Q: What does PBE0-D3(BJ)/SMD//B3LYP-D4 give for H<sub>2</sub>PO<sub>4</sub>⁻-mediated hydrolysis of the Si–O linkage in the SiO<sub>2</sub> model compound Si(OH)<sub>3</sub>-OSiH<sub>3</sub> under aqueous conditions (3 further explicit waters, etchant at 1 mol/L, associative path) (remark: this method missed its lab check; the change with temperature is unreliable)?
A: The log10 of the reaction rate per bond in 1/s from the Eyring equation at 80 °C with 1 M etchant is 3.3 and the log10 of the reaction rate per bond in 1/s from the Eyring equation at 160 °C with 1 M etchant is 3.4.

Q: What does transition-state theory with Eckart tunneling on r2SCAN-D4//ωB97X-D3(BJ) give for the gas-phase reaction H2O + Si(OCH3)(OSiH3)3 → CH3OH + Si(OH)(OSiH3)3 (second reactant: a molecular model of a methoxy group; surface modeled: silica) (remark: not checked against measurements)?
A: The log10 of the high-pressure-limit rate constant (cm³ molecule⁻¹ s⁻¹) at 100 °C is -26.4, the log10 of the high-pressure-limit rate constant (cm³ molecule⁻¹ s⁻¹) at 200 °C is -24.0, the log10 of the high-pressure-limit rate constant (cm³ molecule⁻¹ s⁻¹) at 300 °C is -22.4 and the log10 of the high-pressure-limit rate constant (cm³ molecule⁻¹ s⁻¹) at 400 °C is -21.2.

Q: What does RPBE//rev-vdW-DF2 give for SiClF<sub>2</sub>(ads) → SiClF(ads) + F(ads) on Ni-terminated δ-Ni<sub>2</sub>Si(100) (axes b < a < c)?
A: The E<sub>a</sub> from the adsorbed reactant is 1.17 eV.

Task: estimate the harmonic transition-state theory on RPBE//rev-vdW-DF2 result for the reaction Al(C2H5)2(Cp)* → Al(C2H5)2* + (Cp)* on Al-terminated Al3Ti(110) (remark: the barrier may be far too high, as the path may not begin at the reactant's lowest pose; DFT didn't follow the whole path; the reactant is unbound in this method, so this means little).
Answer: base-10 logarithm of the forward reaction rate constant in s⁻¹ at 200 °C 10.3, base-10 logarithm of the forward reaction rate constant in s⁻¹ at 300 °C 10.9 and base-10 logarithm of the forward reaction rate constant in s⁻¹ at 400 °C 11.3

Q: What does HSE06 give for the H interstitial near the SiO<sub>2</sub>/Si(001) interface (model 3) (5.6 Å into the amorphous SiO2 from interface 1, bonded to 1 O at charge +1, bonded to 1 Si at charge -1) (remark: one site in one model; its depth differs with its charge; this method missed its lab check)?
A: The ε(+1/-1) − E<sub>VBM</sub>, Si is 1.00 eV, the E<sub>c</sub> − E(+1/-1), Si is 0.12 eV, the (+1/-1) charge transition level above the VBM of amorphous SiO<sub>2</sub> is 4.77 eV and the conduction band minimum of amorphous SiO<sub>2</sub> minus the (+1/-1) charge transition level is 2.70 eV.

Task: estimate the ωB97M-V//r2SCAN+rVV10 result for bis(acetylacetonato)dicarbonylruthenium adsorbed on a full inhibitor layer of bis(dimethylamino)dimethylsilane (bound by SiMe2(NMe2)2 + H* → SiC4H12N* + C2H7N; 0.7 per nm²) on methylated amorphous SiO2 (a model of SiOCH), with 2.8 Si-CH3 and 1.4 OH per nm² (1.45 nm² cell) (remark: not checked against measurements; one patch of a glass that a learned potential made; the slab may have a lower form).
Answer: energy of molecular adsorption, with negative values meaning bound -0.89 eV

Task: estimate the scalar-relativistic LDA result for a two-atom system of uncharged V and Tc in free space (lowest electronic state found, head-on collision, by centre-of-mass energy) (remark: not checked against measurements).
Answer: minimum approach distance at an energy of 1000 eV 0.587 Å and minimum approach distance at an energy of 3000 eV 0.4054 Å

Task: estimate the r2SCAN-D4/SMD//B3LYP-D4 result for aqueous-phase Si-N cleavage by HF + AcOH in Si(NHSiH<sub>3</sub>)<sub>2</sub>F-NHSiH<sub>3</sub> (SiN cluster model) (3 further explicit waters, etchant at 1 mol/L, its parts already together, an alternative to the lowest path found, associative path) (remark: this method missed its lab check; ωB97M-V's Si-N barriers are far below those from measured etch rates).
Answer: overall free-energy barrier ΔG‡ (25 °C, largest climb from the reactants or any earlier minimum) 41.5 kJ/mol